Calculations on HfZrMoSi2 in Cmmm, #65 with HISS yield a calculated band gap of 0.0 eV.

With sX-LDA, we obtain for Cd2ZnSeTe2(100) in Cmc21, #36 (19.8 Å film) a calculated band gap of 1.8 eV.

With SG4, we obtain for La6Co2Pd in P-31m, #162 a calculated band gap of 0.0 eV.

With r2SCAN+D3(BJ), we obtain for Ti4N4SO in Cm, #8 a calculated band gap of 2.1 eV.